Relaxed structures from a DFT study of Cl substituting for Cu at the metastable form of the coincidence interface of Al-terminated θ-CuAl2(001) with Ta-terminated WC-type TaN(0001)

They can include metastable forms and reference structures, such as a clean host or a free molecule. Learned potentials proposed many of the starting structures, and made any amorphous part.

A slab (Al62ClCu30N45Ta60), relaxed in r2SCAN with the first 48 atoms held:
198
Lattice="6.0007 6.0007 0 -12.0015 6.0007 0 0 0 35.87" pbc="T T F"
N 1.967 2.003 13.746
N -9.244 5.205 13.701
N -1.64 5.608 13.749
N 5.959 5.995 13.748
N -4.458 6.418 13.737
N -7.236 7.208 13.728
N -5.248 9.198 13.729
N -0.849 2.811 13.8
N -3.647 3.6 13.75
N 3.955 4.006 13.758
N -6.449 4.395 13.77
N 1.171 4.793 13.791
N 3.167 6.791 13.792
N 0.359 7.603 13.777
N -2.434 8.411 13.771
Ta -2.058 4.021 15.233
Ta -4.83 4.807 15.187
Ta -7.667 5.622 15.172
Ta -0.032 5.969 15.22
Ta -10.415 6.375 15.155
Ta -2.847 6.792 15.186
Ta 1.994 7.993 15.224
Ta -8.406 8.381 15.191
Ta -3.663 9.628 15.174
Ta -6.42 10.367 15.196
Ta -1.217 1.165 15.271
Ta 0.796 3.179 15.269
Ta 2.786 5.175 15.32
Ta -5.641 7.603 15.251
Ta -0.816 8.777 15.311
Cu -6.507 4.689 17.241
Cu -2.725 8.471 17.238
Cu -9.609 7.434 17.337
Cu -5.468 11.582 17.341
Cu -2.266 2.542 17.418
Cu -0.575 4.23 17.422
Al -4.4 3.554 17.631
Al -8.997 4.958 17.6
Al -4.42 6.395 17.588
Al -1.588 6.365 17.612
Al 1.157 6.792 17.597
Al -7.696 9.639 17.56
Al -7.13 7.01 17.697
Al -5.054 9.099 17.7
Al 0.059 1.906 17.804
Al 1.781 4.058 17.799
Al 3.898 6.176 17.794
Al -0.806 8.773 18.719
Ta -1.244 1.205 6.514
Ta 0.756 3.206 6.514
Ta -2.041 4.003 6.514
Ta -4.841 4.802 6.507
Ta 2.757 5.206 6.514
Ta -7.642 5.603 6.5
Ta -0.041 6.003 6.515
Ta -10.445 6.406 6.503
Ta -2.84 6.802 6.507
Ta -5.642 7.604 6.5
Ta 1.959 8.003 6.515
Ta -8.445 8.406 6.504
Ta -0.84 8.802 6.508
Ta -3.642 9.604 6.5
Ta -6.445 10.406 6.504
N 1.955 2.007 7.98
N -0.843 2.804 7.99
N -3.642 3.602 7.987
N 3.955 4.007 7.981
N -6.442 4.402 7.979
N 1.157 4.805 7.99
N -9.245 5.205 7.973
N -1.641 5.603 7.987
N 5.955 6.007 7.98
N -4.442 6.403 7.978
N 3.157 6.805 7.99
N -7.245 7.206 7.973
N 0.358 7.604 7.988
N -2.441 8.404 7.979
N -5.245 9.206 7.973
Ta -1.239 1.199 9.416
Ta 0.762 3.2 9.416
Ta -2.037 3.998 9.415
Ta -4.837 4.797 9.405
Ta 2.762 5.2 9.417
Ta -7.637 5.598 9.396
Ta -0.036 5.998 9.416
Ta -10.44 6.4 9.399
Ta -2.836 6.798 9.405
Ta -5.637 7.599 9.397
Ta 1.964 7.998 9.416
Ta -8.439 8.401 9.401
Ta -0.835 8.798 9.409
Ta -3.637 9.599 9.396
Ta -6.439 10.401 9.402
N -9.241 5.202 10.846
N 1.957 2.006 10.859
N -0.841 2.802 10.879
N -3.64 3.599 10.87
N 3.957 4.005 10.863
N -6.441 4.397 10.861
N 1.161 4.802 10.88
N -1.638 5.601 10.87
N 5.956 6.005 10.86
N -4.441 6.402 10.858
N 3.16 6.801 10.881
N -7.241 7.203 10.851
N 0.36 7.602 10.875
N -2.436 8.402 10.861
N -5.242 9.202 10.851
Ta -1.239 1.201 12.337
Ta 0.761 3.2 12.336
Ta -2.037 3.998 12.325
Ta -4.839 4.797 12.311
Ta 2.763 5.2 12.34
Ta -7.637 5.597 12.295
Ta -0.035 6 12.329
Ta -10.441 6.402 12.293
Ta -2.836 6.801 12.311
Ta -5.639 7.6 12.303
Ta 1.962 7.997 12.33
Ta -8.439 8.402 12.305
Ta -0.837 8.799 12.333
Ta -3.636 9.598 12.295
Ta -6.441 10.401 12.306
Cu -3.434 1.884 19.345
Cu -8.845 8.354 19.34
Cu -6.391 10.78 19.332
Cu -5.922 5.192 19.427
Cu 0.048 5.404 19.352
Cu -3.215 7.878 19.432
Al -1.901 3.842 19.819
Al -10.277 6.233 19.883
Al -1.172 1.054 20.377
Al 0.885 3.105 20.392
Al -8.327 4.265 20.586
Al -7.098 7.115 20.641
Al -5.162 9.028 20.625
Al -5.14 3.085 20.726
Al -3.855 5.814 20.702
Al 3.768 4.191 20.769
Al 1.911 6.033 20.758
Al -1.113 7.133 20.753
Cu -3.09 2.141 21.722
Cu -0.204 5.032 21.701
Cu -9.189 8.031 21.702
Cu -6.068 11.153 21.681
Cu -6.144 5.103 21.772
Cu -3.16 8.089 21.798
Al 0.815 1.157 22.919
Al -1.08 3.032 22.938
Al -1.14 9.058 22.942
Al -4.078 10.136 22.944
Al 1.855 4.109 22.956
Al -4.072 4.16 23.025
Al -8.229 6.026 22.961
Al -2.219 6.039 23.011
Al 3.847 6.079 22.951
Al -5.154 7.112 22.969
Al 0.775 7.155 22.986
Al -7.073 9.006 22.957
Cu -3.129 2.097 24.142
Cu -6.143 5.069 24.134
Cu -0.172 5.075 24.14
Cu -9.146 8.102 24.145
Cu -6.137 11.09 24.086
Cu -3.158 8.079 24.267
Al -5.247 2.963 25.247
Al 1.881 6.01 25.198
Al -10.121 6.077 25.243
Al -7.098 7.122 25.228
Al -5.169 9.048 25.21
Al -1.053 1.125 25.332
Al 0.841 3.054 25.328
Al -8.243 4.132 25.253
Al 3.847 4.146 25.291
Al -2.233 4.176 25.286
Al -1.173 7.069 25.263
Al -4.211 6.118 25.47
Cu -6.252 4.964 26.496
Cu -6.078 10.973 26.524
Cu -3.18 2.018 26.592
Cu -0.115 5.152 26.738
Cu -8.963 8.216 26.738
Al -8.377 5.887 27.351
Al -2.412 5.847 27.542
Al -6.372 8.442 27.512
Al -1.156 2.998 27.558
Al -0.144 7.76 27.613
Al -4.276 3.89 27.693
Al -10.99 6.939 27.718
Cu 4.499 6.552 27.848
Al 1.992 6.151 27.917
Al 1.339 3.576 28.004
Al 3.849 4.228 28.195
Al -5.085 6.293 28.296
Al -6.879 4.123 28.796
Al -5.76 10.68 29.013
Al -9.289 5.131 29.726
Cl -8.964 6.407 31.402

A slab (Al62Cu31N45Ta60), relaxed in r2SCAN with the first 48 atoms held:
198
Lattice="6.0007 6.0007 0 -12.0015 6.0007 0 0 0 35.87" pbc="T T F"
N 1.967 2.003 13.746
N -9.244 5.205 13.701
N -1.64 5.608 13.749
N 5.959 5.995 13.748
N -4.458 6.418 13.737
N -7.236 7.208 13.728
N -5.248 9.198 13.729
N -0.849 2.811 13.8
N -3.647 3.6 13.75
N 3.955 4.006 13.758
N -6.449 4.395 13.77
N 1.171 4.793 13.791
N 3.167 6.791 13.792
N 0.359 7.603 13.777
N -2.434 8.411 13.771
Ta -2.058 4.021 15.233
Ta -4.83 4.807 15.187
Ta -7.667 5.622 15.172
Ta -0.032 5.969 15.22
Ta -10.415 6.375 15.155
Ta -2.847 6.792 15.186
Ta 1.994 7.993 15.224
Ta -8.406 8.381 15.191
Ta -3.663 9.628 15.174
Ta -6.42 10.367 15.196
Ta -1.217 1.165 15.271
Ta 0.796 3.179 15.269
Ta 2.786 5.175 15.32
Ta -5.641 7.603 15.251
Ta -0.816 8.777 15.311
Cu -6.507 4.689 17.241
Cu -2.725 8.471 17.238
Cu -9.609 7.434 17.337
Cu -5.468 11.582 17.341
Cu -2.266 2.542 17.418
Cu -0.575 4.23 17.422
Al -4.4 3.554 17.631
Al -8.997 4.958 17.6
Al -4.42 6.395 17.588
Al -1.588 6.365 17.612
Al 1.157 6.792 17.597
Al -7.696 9.639 17.56
Al -7.13 7.01 17.697
Al -5.054 9.099 17.7
Al 0.059 1.906 17.804
Al 1.781 4.058 17.799
Al 3.898 6.176 17.794
Al -0.806 8.773 18.719
Ta -1.244 1.205 6.514
Ta 0.756 3.206 6.514
Ta -2.041 4.003 6.514
Ta -4.841 4.802 6.507
Ta 2.757 5.206 6.515
Ta -7.642 5.603 6.5
Ta -0.041 6.003 6.515
Ta -10.445 6.406 6.503
Ta -2.84 6.802 6.507
Ta -5.642 7.604 6.5
Ta 1.959 8.003 6.515
Ta -8.445 8.406 6.504
Ta -0.84 8.802 6.508
Ta -3.642 9.604 6.5
Ta -6.445 10.406 6.504
N 1.955 2.007 7.98
N -0.843 2.805 7.99
N -3.642 3.602 7.987
N 3.955 4.007 7.981
N -6.442 4.402 7.979
N 1.157 4.805 7.99
N -9.245 5.205 7.973
N -1.641 5.603 7.987
N 5.955 6.007 7.98
N -4.442 6.403 7.978
N 3.157 6.805 7.991
N -7.245 7.206 7.974
N 0.358 7.604 7.988
N -2.441 8.404 7.979
N -5.245 9.206 7.974
Ta -1.239 1.199 9.416
Ta 0.762 3.2 9.416
Ta -2.037 3.998 9.415
Ta -4.837 4.797 9.406
Ta 2.762 5.2 9.417
Ta -7.637 5.598 9.396
Ta -0.036 5.998 9.416
Ta -10.44 6.4 9.399
Ta -2.836 6.798 9.405
Ta -5.637 7.599 9.397
Ta 1.964 7.998 9.416
Ta -8.439 8.401 9.401
Ta -0.836 8.798 9.41
Ta -3.637 9.599 9.396
Ta -6.439 10.401 9.402
N -9.241 5.201 10.847
N 1.957 2.007 10.86
N -0.841 2.802 10.879
N -3.64 3.599 10.87
N 3.957 4.005 10.863
N -6.44 4.398 10.861
N 1.161 4.802 10.88
N -1.638 5.602 10.87
N 5.956 6.005 10.86
N -4.441 6.402 10.858
N 3.16 6.801 10.881
N -7.24 7.203 10.851
N 0.36 7.602 10.876
N -2.436 8.402 10.862
N -5.242 9.202 10.852
Ta -1.239 1.201 12.338
Ta 0.761 3.2 12.337
Ta -2.037 3.999 12.325
Ta -4.84 4.798 12.311
Ta 2.763 5.2 12.34
Ta -7.637 5.597 12.295
Ta -0.035 6 12.329
Ta -10.441 6.402 12.293
Ta -2.836 6.801 12.311
Ta -5.639 7.6 12.303
Ta 1.962 7.997 12.33
Ta -8.439 8.402 12.305
Ta -0.837 8.799 12.333
Ta -3.636 9.598 12.295
Ta -6.441 10.4 12.306
Cu -3.433 1.888 19.335
Cu 0.054 5.393 19.348
Cu -8.841 8.342 19.348
Cu -6.387 10.785 19.343
Cu -5.929 5.205 19.421
Cu -3.225 7.897 19.428
Al -1.907 3.854 19.826
Al -10.277 6.231 19.899
Al -1.159 1.044 20.378
Al 0.898 3.103 20.392
Al -8.324 4.284 20.586
Al -5.161 9.052 20.644
Al -5.143 3.084 20.713
Al -3.858 5.827 20.691
Al 1.937 6.019 20.736
Al -7.093 7.136 20.655
Al -1.117 7.121 20.727
Al 3.782 4.17 20.784
Cu -3.068 2.145 21.693
Cu -0.185 5.032 21.702
Cu -9.2 8.014 21.728
Cu -6.06 11.149 21.724
Cu -6.135 5.111 21.756
Cu -3.152 8.106 21.772
Al -1.064 3.026 22.924
Al 3.881 6.078 22.936
Al -5.179 7.144 22.931
Al 0.779 7.187 22.909
Al -1.12 9.087 22.92
Al 0.827 1.126 22.996
Al 1.885 4.072 22.95
Al -4.059 4.151 22.995
Al -8.191 6.042 23.005
Al -2.192 6.026 23.003
Al -7.114 9.039 23.005
Al -4.082 10.151 23.006
Cu -3.094 2.118 24.133
Cu -6.118 5.091 24.129
Cu -0.149 5.063 24.138
Cu -9.152 8.078 24.216
Cu -3.132 8.085 24.158
Cu -6.14 11.077 24.179
Al 1.941 6.023 24.964
Al -5.192 3.027 25.264
Al -8.171 4.138 25.291
Al -2.12 4.095 25.345
Al -4.05 6.008 25.286
Al -7.102 7.11 25.337
Al -1.066 7.128 25.269
Al -5.175 8.992 25.346
Al -1.1 1.083 25.45
Al 0.83 3.023 25.417
Al 3.801 4.114 25.386
Al -10.078 6.008 25.356
Cu -6.115 5.073 26.549
Cu -3.099 8.059 26.579
Cu -6.108 10.971 26.6
Cu -3.185 2.005 26.671
Cu 0.005 5.077 26.732
Cu -9.11 8.091 26.752
Al 2.436 5.664 27.381
Al -4.058 4.151 27.532
Al -2.184 5.967 27.519
Al 0.461 7.472 27.49
Al -1.138 2.982 27.63
Al -8.216 5.925 27.554
Al -4.984 6.93 27.66
Al -6.83 8.752 27.675
Al -11.053 6.925 27.76
Al -1.332 9.318 27.759
Al -4.062 9.952 27.806
Cu 4.544 6.524 28.072
Al 1.348 3.473 28.283
Al 3.606 4.292 29.229
Al -5.936 10.898 29.309

A slab (Al62ClCu30N45Ta60), relaxed in r2SCAN with the first 48 atoms held:
198
Lattice="6.0007 6.0007 0 -12.0015 6.0007 0 0 0 35.87" pbc="T T F"
N 1.967 2.003 13.746
N -9.244 5.205 13.701
N -1.64 5.608 13.749
N 5.959 5.995 13.748
N -4.458 6.418 13.737
N -7.236 7.208 13.728
N -5.248 9.198 13.729
N -0.849 2.811 13.8
N -3.647 3.6 13.75
N 3.955 4.006 13.758
N -6.449 4.395 13.77
N 1.171 4.793 13.791
N 3.167 6.791 13.792
N 0.359 7.603 13.777
N -2.434 8.411 13.771
Ta -2.058 4.021 15.233
Ta -4.83 4.807 15.187
Ta -7.667 5.622 15.172
Ta -0.032 5.969 15.22
Ta -10.415 6.375 15.155
Ta -2.847 6.792 15.186
Ta 1.994 7.993 15.224
Ta -8.406 8.381 15.191
Ta -3.663 9.628 15.174
Ta -6.42 10.367 15.196
Ta -1.217 1.165 15.271
Ta 0.796 3.179 15.269
Ta 2.786 5.175 15.32
Ta -5.641 7.603 15.251
Ta -0.816 8.777 15.311
Cu -6.507 4.689 17.241
Cu -2.725 8.471 17.238
Cu -9.609 7.434 17.337
Cu -5.468 11.582 17.341
Cu -2.266 2.542 17.418
Cu -0.575 4.23 17.422
Al -4.4 3.554 17.631
Al -8.997 4.958 17.6
Al -4.42 6.395 17.588
Al -1.588 6.365 17.612
Al 1.157 6.792 17.597
Al -7.696 9.639 17.56
Al -7.13 7.01 17.697
Al -5.054 9.099 17.7
Al 0.059 1.906 17.804
Al 1.781 4.058 17.799
Al 3.898 6.176 17.794
Al -0.806 8.773 18.719
Ta -1.244 1.205 6.514
Ta 0.756 3.206 6.514
Ta -2.041 4.003 6.514
Ta -4.841 4.802 6.507
Ta 2.757 5.206 6.515
Ta -7.642 5.603 6.5
Ta -0.041 6.003 6.515
Ta -10.445 6.406 6.503
Ta -2.84 6.802 6.507
Ta -5.642 7.604 6.5
Ta 1.959 8.003 6.515
Ta -8.445 8.406 6.504
Ta -0.84 8.802 6.508
Ta -3.642 9.604 6.5
Ta -6.445 10.406 6.504
N 1.955 2.007 7.98
N -0.843 2.805 7.99
N -3.642 3.603 7.987
N 3.955 4.007 7.981
N -6.442 4.402 7.979
N 1.157 4.805 7.99
N -9.245 5.205 7.973
N -1.641 5.603 7.987
N 5.955 6.007 7.98
N -4.442 6.403 7.978
N 3.157 6.805 7.991
N -7.245 7.206 7.973
N 0.359 7.604 7.988
N -2.441 8.404 7.979
N -5.245 9.206 7.974
Ta -1.239 1.199 9.416
Ta 0.762 3.2 9.416
Ta -2.037 3.998 9.415
Ta -4.837 4.797 9.405
Ta 2.762 5.2 9.417
Ta -7.637 5.598 9.396
Ta -0.036 5.998 9.416
Ta -10.44 6.4 9.399
Ta -2.836 6.798 9.406
Ta -5.637 7.599 9.397
Ta 1.964 7.998 9.416
Ta -8.439 8.401 9.401
Ta -0.835 8.798 9.41
Ta -3.637 9.599 9.396
Ta -6.439 10.401 9.402
N -9.241 5.201 10.846
N 1.957 2.007 10.859
N -0.841 2.802 10.879
N -3.64 3.599 10.87
N 3.957 4.005 10.863
N -6.44 4.398 10.861
N 1.161 4.802 10.88
N -1.638 5.602 10.87
N 5.955 6.005 10.86
N -4.441 6.402 10.858
N 3.16 6.801 10.881
N -7.241 7.203 10.851
N 0.36 7.602 10.875
N -2.436 8.402 10.862
N -5.242 9.202 10.851
Ta -1.239 1.201 12.338
Ta 0.761 3.2 12.337
Ta -2.038 3.999 12.325
Ta -4.84 4.798 12.311
Ta 2.763 5.199 12.34
Ta -7.637 5.597 12.295
Ta -0.035 6 12.329
Ta -10.441 6.402 12.293
Ta -2.837 6.801 12.311
Ta -5.639 7.6 12.303
Ta 1.962 7.997 12.33
Ta -8.439 8.402 12.305
Ta -0.837 8.799 12.333
Ta -3.636 9.598 12.296
Ta -6.441 10.4 12.306
Cu -3.44 1.902 19.345
Cu 0.064 5.39 19.349
Cu -8.842 8.349 19.345
Cu -6.388 10.788 19.328
Cu -5.929 5.186 19.431
Cu -3.221 7.87 19.42
Al -1.904 3.866 19.812
Al -10.281 6.239 19.873
Al -1.153 1.068 20.376
Al 0.891 3.106 20.401
Al -8.321 4.291 20.582
Al -7.093 7.122 20.633
Al -5.158 9.049 20.63
Al -5.171 3.081 20.744
Al -3.862 5.814 20.703
Al -1.112 7.121 20.735
Al 3.776 4.199 20.762
Al 1.92 6.045 20.755
Cu -3.088 2.161 21.701
Cu -0.19 5.052 21.705
Cu -9.171 8.045 21.715
Cu -6.05 11.163 21.682
Cu -6.153 5.122 21.781
Cu -3.148 8.109 21.757
Al 0.836 1.156 22.919
Al -1.08 3.049 22.898
Al 1.877 4.128 22.939
Al 3.864 6.095 22.942
Al -5.185 7.153 22.944
Al -4.105 4.176 23.027
Al -8.186 6.071 23.009
Al -2.205 6.053 23.01
Al 0.801 7.166 22.989
Al -7.081 9.082 22.975
Al -1.12 9.094 22.957
Al -4.073 10.162 22.976
Cu -3.142 2.121 24.114
Cu -0.157 5.101 24.121
Cu -3.15 8.106 24.145
Cu -6.115 11.139 24.121
Cu -6.152 5.135 24.19
Cu -9.144 8.132 24.157
Al -1.099 1.173 25.314
Al -5.223 3.075 25.328
Al 0.786 3.065 25.31
Al -8.218 4.178 25.315
Al -2.223 4.167 25.295
Al 3.839 4.181 25.342
Al 1.906 6.038 25.321
Al -1.106 7.188 25.308
Al -5.194 9.092 25.307
Al -10.081 6.098 25.371
Al -4.121 6.087 25.358
Al -7.106 7.192 25.367
Cu -3.184 2.096 26.583
Cu -0.187 5.136 26.569
Cu -3.159 8.118 26.594
Cu -9.138 8.184 26.593
Cu -6.118 11.148 26.585
Cu -6.158 5.153 26.653
Al 3.757 6.027 27.537
Al 0.689 7.245 27.524
Al 0.712 1.212 27.635
Al -1.157 3.071 27.553
Al -4.067 4.189 27.564
Al -2.244 6.038 27.553
Al -5.285 7.299 27.551
Al -1.142 9.109 27.593
Al -4.067 10.176 27.571
Al 1.622 4.075 27.741
Al -8.201 6.045 27.714
Al -7.078 9.199 27.822
Al -9.207 8.039 29.171
Al 3.371 4.489 29.663
Cl 3.412 5.475 31.532

A slab (Al62Cu31N45Ta60), relaxed in r2SCAN with the first 48 atoms held:
198
Lattice="6.0007 6.0007 0 -12.0015 6.0007 0 0 0 35.87" pbc="T T F"
N 1.967 2.003 13.746
N -9.244 5.205 13.701
N -1.64 5.608 13.749
N 5.959 5.995 13.748
N -4.458 6.418 13.737
N -7.236 7.208 13.728
N -5.248 9.198 13.729
N -0.849 2.811 13.8
N -3.647 3.6 13.75
N 3.955 4.006 13.758
N -6.449 4.395 13.77
N 1.171 4.793 13.791
N 3.167 6.791 13.792
N 0.359 7.603 13.777
N -2.434 8.411 13.771
Ta -2.058 4.021 15.233
Ta -4.83 4.807 15.187
Ta -7.667 5.622 15.172
Ta -0.032 5.969 15.22
Ta -10.415 6.375 15.155
Ta -2.847 6.792 15.186
Ta 1.994 7.993 15.224
Ta -8.406 8.381 15.191
Ta -3.663 9.628 15.174
Ta -6.42 10.367 15.196
Ta -1.217 1.165 15.271
Ta 0.796 3.179 15.269
Ta 2.786 5.175 15.32
Ta -5.641 7.603 15.251
Ta -0.816 8.777 15.311
Cu -6.507 4.689 17.241
Cu -2.725 8.471 17.238
Cu -9.609 7.434 17.337
Cu -5.468 11.582 17.341
Cu -2.266 2.542 17.418
Cu -0.575 4.23 17.422
Al -4.4 3.554 17.631
Al -8.997 4.958 17.6
Al -4.42 6.395 17.588
Al -1.588 6.365 17.612
Al 1.157 6.792 17.597
Al -7.696 9.639 17.56
Al -7.13 7.01 17.697
Al -5.054 9.099 17.7
Al 0.059 1.906 17.804
Al 1.781 4.058 17.799
Al 3.898 6.176 17.794
Al -0.806 8.773 18.719
Ta -1.244 1.205 6.514
Ta 0.756 3.206 6.514
Ta -2.042 4.003 6.514
Ta -4.841 4.802 6.507
Ta 2.757 5.206 6.515
Ta -7.642 5.603 6.5
Ta -0.041 6.003 6.515
Ta -10.445 6.406 6.503
Ta -2.84 6.802 6.507
Ta -5.642 7.604 6.5
Ta 1.959 8.003 6.515
Ta -8.445 8.406 6.504
Ta -0.84 8.802 6.508
Ta -3.642 9.604 6.5
Ta -6.445 10.406 6.504
N 1.955 2.007 7.98
N -0.843 2.805 7.99
N -3.642 3.603 7.987
N 3.955 4.007 7.981
N -6.442 4.402 7.979
N 1.157 4.805 7.99
N -9.245 5.205 7.973
N -1.641 5.603 7.987
N 5.955 6.007 7.98
N -4.442 6.403 7.978
N 3.157 6.805 7.991
N -7.245 7.206 7.974
N 0.358 7.604 7.988
N -2.441 8.404 7.979
N -5.245 9.206 7.974
Ta -1.239 1.2 9.416
Ta 0.762 3.2 9.416
Ta -2.037 3.998 9.415
Ta -4.837 4.797 9.405
Ta 2.762 5.2 9.417
Ta -7.637 5.598 9.396
Ta -0.036 5.998 9.416
Ta -10.44 6.401 9.399
Ta -2.836 6.798 9.406
Ta -5.637 7.599 9.397
Ta 1.964 7.998 9.416
Ta -8.439 8.401 9.401
Ta -0.836 8.798 9.41
Ta -3.637 9.599 9.396
Ta -6.439 10.401 9.402
N -9.241 5.202 10.847
N 1.957 2.007 10.859
N -0.841 2.802 10.879
N -3.64 3.599 10.87
N 3.957 4.006 10.863
N -6.441 4.398 10.861
N 1.161 4.802 10.88
N -1.638 5.602 10.87
N 5.955 6.005 10.86
N -4.441 6.402 10.858
N 3.16 6.801 10.881
N -7.241 7.203 10.851
N 0.36 7.602 10.875
N -2.436 8.402 10.862
N -5.242 9.202 10.852
Ta -1.239 1.201 12.338
Ta 0.761 3.2 12.337
Ta -2.038 3.999 12.325
Ta -4.84 4.798 12.311
Ta 2.762 5.2 12.34
Ta -7.637 5.597 12.295
Ta -0.035 6 12.329
Ta -10.441 6.402 12.293
Ta -2.837 6.801 12.311
Ta -5.639 7.6 12.303
Ta 1.962 7.997 12.33
Ta -8.439 8.402 12.305
Ta -0.837 8.799 12.333
Ta -3.636 9.598 12.296
Ta -6.441 10.401 12.306
Cu -3.433 1.893 19.342
Cu -8.832 8.345 19.337
Cu -6.383 10.786 19.33
Cu -5.908 5.186 19.422
Cu 0.071 5.385 19.354
Cu -3.215 7.877 19.429
Al -1.89 3.856 19.827
Al -10.275 6.235 19.889
Al -1.14 1.058 20.378
Al 0.907 3.112 20.397
Al -8.315 4.285 20.58
Al -7.074 7.127 20.624
Al -5.154 9.054 20.643
Al -5.155 3.08 20.731
Al -3.841 5.816 20.702
Al -1.099 7.115 20.738
Al 3.786 4.185 20.767
Al 1.938 6.032 20.753
Cu -3.07 2.161 21.686
Cu -0.163 5.05 21.725
Cu -9.172 8.024 21.694
Cu -6.058 11.151 21.7
Cu -6.136 5.119 21.765
Cu -3.138 8.109 21.77
Al 0.84 1.133 22.919
Al -1.061 3.045 22.907
Al 1.9 4.113 22.949
Al 3.869 6.079 22.94
Al -5.175 7.156 22.938
Al -1.102 9.078 22.944
Al -4.067 4.183 23.007
Al -8.184 6.046 22.973
Al -2.172 6.05 23.026
Al 0.811 7.15 22.981
Al -7.077 9.086 22.979
Al -4.083 10.159 22.993
Cu -3.118 2.127 24.084
Cu -9.121 8.096 24.12
Cu -6.126 5.117 24.152
Cu -0.128 5.069 24.167
Cu -3.127 8.106 24.163
Cu -6.109 11.127 24.179
Al -1.067 1.162 25.284
Al -5.217 3.045 25.285
Al -8.198 4.19 25.288
Al 3.842 4.187 25.336
Al 1.906 6.045 25.273
Al -4.065 6.061 25.302
Al -1.071 7.135 25.333
Al -7.044 7.161 25.31
Al 0.85 3.025 25.356
Al -2.151 4.144 25.363
Al -10.083 6.093 25.353
Al -5.138 9.106 25.353
Cu -3.181 2.18 26.522
Cu -9.039 8.135 26.535
Cu -6.145 5.101 26.58
Cu -3.112 8.129 26.615
Cu -0.126 5.035 26.679
Cu -6.133 11.141 26.736
Al 3.59 6.157 27.445
Al -4.085 4.203 27.54
Al 0.747 7.209 27.524
Al -3.881 10.303 27.53
Al -0.963 2.812 27.563
Al -2.214 6.026 27.574
Al -6.831 8.877 27.561
Al -1.077 9.075 27.571
Al 1.931 4.111 27.678
Al -5.019 6.984 27.662
Al -7.974 6.171 27.815
Al -10.789 7.028 27.853
Cu -0.803 0.819 29.081
Al -8.849 8.221 29.263
Al 4.233 4.625 29.427
